PET-MAD-S 1.6+D3(BJ) (machine-learned potential) gives monoclinic Si3C2Ge [#5] a formation energy per atom of 0.1 eV/atom.
SevenNet-0+D3(BJ) (machine-learned potential) predicts that α-GaGeTe has a formation energy per atom of -0.2 eV/atom.
PET-OMat-S (machine-learned potential) predicts that monoclinic PdPtGeSi [#11] has a formation energy per atom of -0.5 eV/atom.
DFT-PBE predicts that orthorhombic Pd2GeSi [#31] (remark: doubtful: it includes the strain energy of another functional's geometry) has a formation energy per atom of -0.5 eV/atom.